* Ti<sub>4</sub>PN<sub>3</sub> (P6<sub>3</sub>/mmc): r2SCAN perceptual lightness L* 84, a* 2, b* coordinate in CIELAB colour space 13, chroma C* 13
* VFe<sub>2</sub>Ir (P4/mmm): r2SCAN perceptual lightness L* 86, a* -1, b* coordinate in CIELAB colour space 3, chroma C* 3
* Hf6ZnIn2 (P-62m): r2SCAN perceptual lightness L* 79, a* -4, b* coordinate in CIELAB colour space 12, chroma C* 12
* Zr<sub>4</sub>NiPd (P4/mcc): r2SCAN perceptual lightness L* 82, a* 2, b* coordinate in CIELAB colour space 6, chroma C* 7
* In7Bi (I4/mmm): r2SCAN perceptual lightness L* 94, a* 0.00, b* coordinate in CIELAB colour space 0.00, chroma C* 0.00
* Ta<sub>3</sub>V<sub>3</sub>Sb<sub>2</sub> (R32): r2SCAN perceptual lightness L* 81, a* 1, b* coordinate in CIELAB colour space 2, chroma C* 2
* Ni<sub>2</sub>SnTe (P-6m2): r2SCAN perceptual lightness L* 74, a* 3, b* coordinate in CIELAB colour space 1, chroma C* 3
* ZnIn (Pm-3m): r2SCAN perceptual lightness L* 99, a* 0.00, b* coordinate in CIELAB colour space 0.00, chroma C* 0.00
* Sr<sub>2</sub>CaSnO (P4/mmm): r2SCAN+rVV10 perceptual lightness L* 65, a* 1, b* coordinate in CIELAB colour space -2, chroma C* 2
* CoPt (C2/m): r2SCAN perceptual lightness L* 85, a* 0.00, b* coordinate in CIELAB colour space 4, chroma C* 4
* LaAg<sub>2</sub>GeSi (I4mm): r2SCAN perceptual lightness L* 74, a* -2, b* coordinate in CIELAB colour space -2, chroma C* 3
* YAg<sub>2</sub> (Imma): r2SCAN perceptual lightness L* 84, a* 4, b* coordinate in CIELAB colour space 12, chroma C* 13
* Ti4InC2 (R-3m): r2SCAN perceptual lightness L* 74, a* 2, b* coordinate in CIELAB colour space 1, chroma C* 3
* Sc<sub>5</sub>MgAu<sub>6</sub> (Immm): r2SCAN perceptual lightness L* 69, a* 9, b* coordinate in CIELAB colour space 12, chroma C* 15
* SnTaO<sub>3</sub> (C2): r2SCAN perceptual lightness L* 64, a* -7, b* coordinate in CIELAB colour space -4, chroma C* 8
* MnNbO4 (I-4m2): r2SCAN+U perceptual lightness L* 47, a* 3, b* coordinate in CIELAB colour space -11, chroma C* 11
* ScIr<sub>5</sub>Ga<sub>4</sub> (P4/mmm): r2SCAN perceptual lightness L* 72, a* 2, b* coordinate in CIELAB colour space 0.00, chroma C* 2
* MgSi (P21/m): r2SCAN perceptual lightness L* 75, a* 4, b* coordinate in CIELAB colour space -9, chroma C* 10
* Ti2Fe3Al (P4/mmm): r2SCAN perceptual lightness L* 79, a* 0.00, b* coordinate in CIELAB colour space -3, chroma C* 3
* MgNi<sub>7</sub>As<sub>2</sub> (I4/mmm): r2SCAN perceptual lightness L* 82, a* -1, b* coordinate in CIELAB colour space 8, chroma C* 8
* Ca<sub>2</sub>CuGa (P2<sub>1</sub>/m): r2SCAN perceptual lightness L* 82, a* 3, b* coordinate in CIELAB colour space 5, chroma C* 6
* Sc2ZnAl5 (Pbam): r2SCAN perceptual lightness L* 83, a* -3, b* coordinate in CIELAB colour space 0.00, chroma C* 3
* LaPd<sub>5</sub>Ge<sub>2</sub> (Immm): r2SCAN perceptual lightness L* 79, a* 2, b* coordinate in CIELAB colour space 4, chroma C* 4
* CaPtGa (P63/mmc): r2SCAN perceptual lightness L* 79, a* -3, b* coordinate in CIELAB colour space 2, chroma C* 4
* AuSc6Se5 (C2/m): r2SCAN perceptual lightness L* 71, a* 2, b* coordinate in CIELAB colour space 11, chroma C* 12
* antimony arsenide (SbAs) (C2/m): r2SCAN+rVV10 perceptual lightness L* 77, a* -1, b* coordinate in CIELAB colour space 0.00, chroma C* 1
* Pd<sub>6</sub>Al<sub>2</sub>B (Fm-3m): r2SCAN perceptual lightness L* 84, a* 0.00, b* coordinate in CIELAB colour space 6, chroma C* 6
* Co<sub>3</sub>NiSi<sub>4</sub> (R3): r2SCAN perceptual lightness L* 73, a* -3, b* coordinate in CIELAB colour space 3, chroma C* 4
* Pd<sub>8</sub>Cu<sub>2</sub>Si (C2/m): r2SCAN perceptual lightness L* 82, a* 0.00, b* coordinate in CIELAB colour space 3, chroma C* 3
* CaSnSb (Cmcm): r2SCAN+rVV10 perceptual lightness L* 85, a* 1, b* coordinate in CIELAB colour space 1, chroma C* 1
* Sc3Ga2 (I4/mcm): r2SCAN perceptual lightness L* 77, a* 3, b* coordinate in CIELAB colour space 5, chroma C* 6
* Y2Pd4CuSb3 (P-4m2): r2SCAN perceptual lightness L* 72, a* 0.00, b* coordinate in CIELAB colour space 2, chroma C* 2